First-principles data

crystal, system, functional, remark, result
"bare, unpassivated amorphous InGaZnO₄", "I atom (in H2ISi; bonded to Si) of reacted SiH2I2 (split into H2ISi (on O) and I (on Zn)), surface concentration Γ = 0.86 nm⁻²", r²SCAN ΔSCF on r²SCAN+rVV10 geometries, "its lab check passed, but had no case like this; one small patch, and a learned potential made the glass; other products may be lower", "core-level I 3d5/2 binding energy (from the vacuum level of the adsorbate-free surface, calibrated to one measured line) 625.91 eV"
"dried amorphous SiO2, with strained, exposed Si and 1.4 free OH per nm²", "I atom (in HfI4; bonded to Hf, and to Si of the surface) of reacted HfI4 (inserted into a surface Si-O bond), coverage 0.69 per nm²", PBEsol ΔSCF on r²SCAN+rVV10 geometries, "its lab check passed, but had no case like this; one small patch, and a learned potential made the glass; the surface is metastable, as it has a lower form; other products may be lower", "core-level I 3d5/2 binding energy (from the vacuum level of the adsorbate-free surface, calibrated to one measured line) 626.20 eV"
bare α-Al2O3(0001), "I atom (bonded to Al of the surface) of reacted HI (split into I (on Al) and H (on O)), coverage 0.73 per nm²", HSE06 ΔSCF on r²SCAN+rVV10 geometries, "its lab check passed, but had no case like this; other products may be lower", "core-level I 3d5/2 binding energy (from the vacuum level of the adsorbate-free surface, calibrated to one measured line) 624.34 eV"
clean Rh(111) surface, "I atom (in ISi; bonded to Si) of reacted SiI4 (split into ISi (on Rh) and 3 × I (on Rh)), surface concentration Γ = 1.01 nm⁻²", RPBE ΔSCF on r²SCAN+rVV10 geometries, "its lab check passed, but had no case like this; other products may be lower; a charge-transfer final state, so the main line may lie higher", "core-level I 3d5/2 binding energy (from the Fermi level, calibrated to one measured line) 619.61 eV"
am-HfO₂ with a surface OH concentration of 6.7 per nm², "I atom (bonded to Hf, and to Hf of the surface) of intact adsorbed HfI4, surface concentration Γ = 0.84 nm⁻²", HSE06 ΔSCF on r²SCAN+rVV10 geometries, "its lab check passed, but had no case like this; one small patch, and a learned potential made the glass", "core-level I 3d5/2 binding energy (from the vacuum level of the adsorbate-free surface, calibrated to one measured line) 623.61 eV"
clean (100) surface of silicon with p(2×2) ordering of buckled dimers, "I atom (bonded to Si of the surface; one of 2 alike) of reacted SiI4 (split into I2Si (on Si) and 2 × I (on Si)), surface concentration Γ = 0.85 nm⁻²", PBEsol ΔSCF on r²SCAN+rVV10 geometries, "its lab check passed, but had no case like this; other products may be lower", "core-level I 3d5/2 binding energy (from the vacuum level of the adsorbate-free surface, calibrated to one measured line) 624.46 eV"
(2×2)-O_fcc/Ir(111) at θ_O = 0.25, "I atom (in HISi; bonded to Si, and to Ir of the surface) of reacted SiH2I2 (split into HISi (on Ir and O), OH (with O from the slab, with no bond to the surface) and I (on Ir)), surface concentration Γ = 0.98 nm⁻²", RPBE ΔSCF on r²SCAN+rVV10 geometries, "its lab check passed, but had no case like this; other products may be lower", "core-level I 3d5/2 binding energy (from the Fermi level, calibrated to one measured line) 619.45 eV"
Ru(0001) slab with an ordered (2×2) overlayer of O adatoms in threefold hcp positions (¼ monolayer), "I atom (bonded to C, and to Ru of the surface) of intact adsorbed EtI, surface concentration Γ = 0.99 nm⁻²", r²SCAN ΔSCF on r²SCAN+rVV10 geometries, "its lab check passed, but had no case like this", "core-level I 3d5/2 binding energy (from the Fermi level, calibrated to one measured line) 620.27 eV"
"O-covered Mo(110) (0.50 ML, threefold sites, 2×1)", "I atom (bonded to Hf, and to 2 Mo of the surface) of intact adsorbed HfI4, surface concentration Γ = 0.89 nm⁻²", r²SCAN ΔSCF on r²SCAN+rVV10 geometries, "its lab check passed, but had no case like this", "core-level I 3d5/2 binding energy (from the Fermi level, calibrated to one measured line) 619.53 eV"
amorphous Si₃N₄ bearing 4.3 NH₂ groups and 4.3 NH groups per square nanometer, "I atom (in HfI3; bonded to Hf; one of 3 alike) of reacted HfI4 (split into HfI3 (on N) and I (on Si)), surface concentration Γ = 0.86 nm⁻²", PBEsol ΔSCF on r²SCAN+rVV10 geometries, "its lab check passed, but had no case like this; one small patch, and a learned potential made the glass; the surface is metastable, as it has a lower form; other products may be lower", "core-level I 3d5/2 binding energy (from the vacuum level of the adsorbate-free surface, calibrated to one measured line) 622.53 eV"
"bare, unpassivated (110) RuAl", "I atom (bonded to Si, and to Ru of the surface; one of 2 alike) of intact adsorbed SiH2I2, surface concentration Γ = 1.00 nm⁻²", r²SCAN ΔSCF on r²SCAN+rVV10 geometries, "its lab check passed, but had no case like this; at best metastable, as a reacted form is lower", "core-level I 3d5/2 binding energy (from the Fermi level, calibrated to one measured line) 620.72 eV"